DFT results

When AgCu2S2O10 [C2/m] (-3% uniaxial strain along [010]) is calculated with DFT (r2SCAN) (remark: doubtful: two programs disagree under PBEsol), the reflectance at 589 nm is 12.47 %.